First-principles data

Y$_5$PAs$_4$ (Immm), +2.4% biaxial (001) strain at constant perpendicular cell length; PET-OMat-S (machine-learned potential); E$_{strain}$: 15.05 meV per atom; direction-averaged in-plane stress σ$_{ip}$ (positive for tension): 3.921 GPa